crystal; system; theory; remark; vertical level above valence band of amorphous InGaZnO4 (charge +1 to +2) [eV]; relaxation energy after the vertical transition (charge +1 to +2) [eV]; mass-weighted displacement ΔQ between the charge states (+2/+1) [amu^½ Å]
O vacancy in the vicinity of the a-InGaZnO4/a-Al2O3 interface; 2.4 Å into the amorphous InGaZnO4 from interface 1, at a site bonded to 2 Ga + 1 Zn; HSE06; "one site in one model; one charge is only metastable; the glass itself may hold the carrier; a nearby site is lower; a lower state of another sort isn't counted; not converged with the cell's size; a lower structure may be missing; this method missed its lab check; includes rebonding"; 1.06; 1.90; 16.2